formula  symmetry  functional  result
stannite ZnCu2GeTe4  -  r2SCAN  atomic volume 27 Å3/atom
Mg3VSe4  Pm-3m  r2SCAN+rVV10  bulk modulus 71 GPa